DFT results

formula & space group & case & theory & result \\
\hline
CSiO₄ & P2₁ & - & PBEsol & hole conductivity effective mass (directional harmonic mean) 2.507 m₀ \\
lead-tin yellow type I (Pb₂SnO₄) & P4₂/mbc & at 6 GPa & AM05 & electron effective mass m* 0.28 m₀ \\